Simulation summary

| crystal | space group | system | theory | remark | ionization potential [eV] | experimental value |
|---|---|---|---|---|---|---|
| InAl3N4 | P3m1 | (11-20) surface, 4.8 Å film | GGA-PBE | - | 5.27 | - |
| Sn2S3Se | P21/m | sheet, 2 layers | r2SCAN+D3(BJ) | - | 6.51 | - |
| cubic boron monoarsenide(110) surface | - | slab thickness = 8.5 Å | LDA | - | 5.33 | - |
| Ga3PAs2(11-20) surface | P3m1 | slab thickness = 5.9 Å | PBE0@PBE | - | 5.87 | - |
| stannous sulfide(010) surface | Pnma | slab thickness = 6.0 Å | GGA-PBEsol | - | 4.94 | SnS (Pnma): ionisation energy = 4.71 eV (single crystal, 300 K, XPS) |
| diarsenic triselenide | C2/m | two-dimensional structure, layer number N = 1 | PBE+D3(BJ) | - | 5.11 | - |
| InAlAsSb(11-20) surface | P3m1 | slab thickness = 4.3 Å | GGA-PBEsol | - | 5.39 | - |
| In2SeS | Cm | two-dimensional structure, 2-layer | revPBE+D3(BJ) | doubtful | 5.67 | - |
| melilite-type La2Si3N4O3(100) surface | - | slab thickness = 11.7 Å | r²SCAN | - | 4.16 | - |
| Mg2Zn2S3Se(11-20) surface | P3m1 | slab thickness = 9.9 Å | GGA-PBEsol | - | 5.86 | - |
| Ge4Te3Se | - | two-dimensional structure | GGA-PBEsol | - | 4.22 | - |
| rock-salt rubidium chloride(001) surface | - | slab thickness = 19.6 Å | PBE+D3 | - | 6.03 | - |
| Sr2CaF6(11-20) surface | P-3m1 | slab thickness = 7.9 Å | GGA-PBEsol | - | 6.57 | - |
| Sn2SiGe3(100) surface | Imm2 | 8.3 Å layer with hydrogen surface passivation | r²SCAN | - | 4.54 | - |
| Ga2TeSe | P-3m1 | sheet, 2 layers | HSE06@PBE | doubtful | 5.85 | - |
| BiSbSTe2(010) surface | Cm | slab thickness = 6.3 Å | GGA-PBEsol | - | 4.64 | - |